compound & system & functional & remark & result \\
\hline
am-SiO2 with a surface concentration of 4.1 Si-CH3 moieties per nm² & O atom (in C7H6O; bonded to C, and to Si of the surface) of reacted benzaldehyde (turned into C8H9O (with CH3 from the slab, on Si)), at a coverage of 0.69/nm² & HSE06 ΔSCF on r2SCAN+rVV10 geometries & not checked against measurements; one small patch, and a learned potential made the glass; other products may be lower & core-level O 1s binding-energy shift (relative to O bonded to C in gaseous benzaldehyde) -0.61 eV \\
(001)-oriented monoclinic HfO2 on amorphous SiO2 & O atom (bonded to 3 Hf at 2.02 to 2.18 Å; 2.5 Å from the defect's centre; 3.2 Å into the monoclinic HfO2 from the interface) at an O vacancy (charge 0; 1.8 Å into the monoclinic HfO2 from the interface) in a stack & r2SCAN ΔSCF on HSE06 geometries & atoms' shifts narrowly missed their lab check; one small model of the interface & O 1s CLS vs. the same atom with the defect absent 0.09 eV \\
amorphous form of InGaZnO4 & O atom (neighbours Ga at 1.94 Å (which has 6 O), Ga at 1.96 Å (5 O), Ga at 1.97 Å (5 O), Zn at 2.25 Å (4 O); 3.95 Å from the defect) at interstitial H (charge -1; as H on metal; nearest metals Ga at 1.7 Å, Zn at 1.7 Å, Ga at 3.0 Å, In at 3.3 Å and Ga at 3.4 Å) & HSE06 ΔSCF on r2SCAN geometries & not checked against measurements; a learned potential made the glass; the structure isn't a minimum in HSE06; usually not the lowest form at this charge; without the cell's charged background, about 0.2 eV higher per unit of positive charge & O 1s BE shift vs. mean O BE of the defect-free film 0.00 eV \\
SiO2/Si(110) (model 2) & O atom (bonded to 2 Si at 1.61 Å with an angle of 123°; 3.5 Å from the defect's centre; 0.4 Å into the amorphous SiO2 from the interface) at a Si dangling bond (backed by three Si, a centre of the Pb family) (charge +1; 2.6 Å into the Si from the interface) in a stack & r2SCAN ΔSCF on HSE06 geometries & atoms' shifts narrowly missed their lab check; one small model of the interface & O 1s CLS vs. the same atom with the defect absent 0.40 eV \\
Ir(111) with one fcc-bound O atom per four top-layer Ir atoms (2×2 periodicity) & O atom (in C4H10AlO; bonded to C and Al, and to Ir of the surface) of reacted AlMe2(OiPr) (split into C4H10AlO (on Ir and O) and CH3 (on O)), at a coverage of 0.98/nm² & r2SCAN ΔSCF on r2SCAN+rVV10 geometries & not checked against measurements; other products may be lower & core-level O 1s binding-energy shift (relative to O bonded to C and Al in gaseous AlMe2(OiPr), after adding the adsorbate-free surface's work function) -0.26 eV; initial-state part of the O 1s shift (relative to O bonded to C and Al in gaseous AlMe2(OiPr), after adding the adsorbate-free surface's work function) 2.45 eV; final-state (screening) part of the O 1s shift (relative to O bonded to C and Al in gaseous AlMe2(OiPr), after adding the adsorbate-free surface's work function) -2.71 eV \\
amorphous InGaZnO_x (In/Ga/Zn molar ratio 4/1/1) & O atom (neighbours Ga at 1.82 Å (which has 4 O), Ga at 1.87 Å (4 O), Zn at 2.05 Å (4 O); 3.23 Å from the defect) at an O vacancy holding one H (charge +1; as H on metal; the missing O was bonded to 1 In and 2 Ga; nearest metals Ga at 1.8 Å, In at 2.3 Å, Ga at 2.7 Å, In at 3.6 Å and In at 3.6 Å) & r2SCAN ΔSCF & not checked against measurements; a learned potential made the glass; without the cell's charged background, about 0.2 eV higher per unit of positive charge & O 1s BE shift vs. mean O BE of the defect-free film 0.79 eV \\
OH/H-terminated Si(100)-(2×1) (one of each per dimer, all OH on the same side of the dimer row) & O atom (in a molecule with no bond to the surface; bonded to H and C; accepting an H bond from O, donating an H bond to O) of intact adsorbed iPrOH, at a coverage of 0.85/nm² & HSE06 ΔSCF on r2SCAN+rVV10 geometries & not checked against measurements & core-level O 1s binding-energy shift (relative to O bonded to H and C in gaseous iPrOH) -1.51 eV \\
amorphous In-Ga-Zn oxide (In:Ga:Zn = 2:3:1) & O atom (neighbours Ga at 1.83 Å (which has 4 O), Zn at 1.95 Å (4 O), Zn at 1.98 Å (4 O); 2.85 Å from the defect) at an O vacancy holding one H (charge -1; as H on metal; the missing O was bonded to 1 In, 2 Ga and 1 Zn; nearest metals Zn at 1.5 Å, Ga at 1.8 Å, Ga at 2.1 Å, Zn at 2.6 Å and In at 3.6 Å) & r2SCAN ΔSCF & not checked against measurements; a learned potential made the glass; metals trap two of the electrons, and in HSE06 such forms are almost never as stable as charge +1; without the cell's charged background, about 0.2 eV higher per unit of positive charge & O 1s BE shift vs. mean O BE of the defect-free film -0.41 eV \\
SiO2/Si0.75Ge0.25(001) system with the in-plane lattice parameter fixed to that of Si & O atom (bonded to 2 Si at 1.62 to 1.64 Å with an angle of 133°; 3.4 Å from the defect's centre; 3.0 Å into the amorphous SiO2 from the interface) at an O vacancy (charge 0; 0.7 Å into the amorphous SiO2 from the interface) in a stack & r2SCAN ΔSCF on HSE06 geometries & atoms' shifts narrowly missed their lab check; one small model of the interface; the alloy is an ordered stand-in & O 1s BE shift (reference: mean peak position inside the amorphous SiO2, defect absent) -0.19 eV \\
TiN(001)/a-HfO2/TiN(001) stack with 5.2 extra O atoms per nm² & O atom (bonded to 1 Mg at 1.91 Å and 2 Hf at 2.00 to 2.04 Å; bonded to the added Mg; 4.2 Å into the amorphous HfO2 from the electrode's outer plane) at Mg on Hf's site (3.1 Å into the amorphous HfO2 from the electrode's outer plane) in a stack & r2SCAN ΔSCF & atoms' shifts narrowly missed their lab check; one small model of the interface; the stack has a lower, rebuilt form & O 1s CLS vs. the same atom with the defect absent -0.46 eV \\
clean α-Al2O3(0001) & O atom (bonded to C, and to Al of the surface; one of 2 alike) of intact adsorbed CO2, at a coverage of 0.73/nm² & PBEsol ΔSCF on r2SCAN+rVV10 geometries & not checked against measurements & O 1s binding energy shift relative to O bonded to C in gas-phase CO2 -3.19 eV \\
amorphous InGaZnO_x (In/Ga/Zn molar ratio 2/1/2) & O atom (neighbours Ga at 1.87 Å (which has 4 O), Zn at 2.07 Å (5 O), Zn at 2.10 Å (4 O), In at 2.36 Å (5 O); 3.22 Å from the defect) at an O vacancy holding two H (charge 0; as two H on metals; the missing O was bonded to 3 In and 1 Ga; nearest metals Ga at 1.9 Å, In at 2.3 Å, In at 2.6 Å, In at 2.6 Å and Ga at 3.3 Å) & r2SCAN ΔSCF & not checked against measurements; a learned potential made the glass & O 1s BE shift vs. mean O BE of the defect-free film -0.12 eV \\